First-principles data

formula; case; theory; remark; result
H interstitial (H_i) near the interface, o-Hf0.5Zr0.5O2(100) on a-Al2O3; depth 0.2 Å in o-Hf0.5Zr0.5O2 (from interface 2), 1 O neighbours at q = +1, 1 Al neighbours at q = -1; HISS; "one site in one model; the H stays a proton, with its electrons on the stack's own atoms; its depth differs with its charge; the same calculation in HSE06 missed its lab check"; effective electron correlation energy, U_eff, of the defect in charge state 0 -2.53 eV
C on Si's site near the interface of nitrided SiO2 on the polar faces of 4H-SiC; 0.7 Å into the 4H-SiC from interface 1, the Si face, (0001), of 4H-SiC against nitrided SiO2, at a site bonded to 3 C + 1 N; TASK; "one site in one model; the same calculation in HSE06 missed its lab check"; "effective electron correlation energy, U_eff, of the defect in charge state +1 0.65 eV; effective electron correlation energy, U_eff, of the defect in charge state 0 2.27 eV; effective electron correlation energy, U_eff, of the defect in charge state -1 0.47 eV"
extra N atom at an interstitial site near the SiO2/Si3N4 interface; amorphous SiO2 layer, 1.2 Å away from interface 1, bonded to 1 nitrogen when the charge is +3 and to 3 silicon when it is -3; DFT-r2SCAN; "one site in one model; the defect moves or rebonds away from this site; its depth differs with its charge; the same calculation in HSE06 missed its lab check"; effective electron correlation energy, U_eff, of the defect in charge state 0 0.79 eV
interstitial H near the interface of orthorhombic HfO2(100) on amorphous SiO2; 1.8 Å into the amorphous SiO2 from interface 1, bonded to 1 O at charge +1, bonded to 1 Si at charge -1; DFT-HSE06; "one site in one model; the H stays a proton, with its electrons on the stack's own atoms; this method missed its lab check"; effective electron correlation energy, U_eff, of the defect in charge state 0 -2.83 eV